Compound; Symmetry; Functional; Density ρ [g cm⁻³]; ΔE vs. competing phases [meV per atom]; Cohesive energy [eV atom⁻¹]
BaGaH5; P21212; r2SCAN meta-GGA; 3.96; 32; 2.67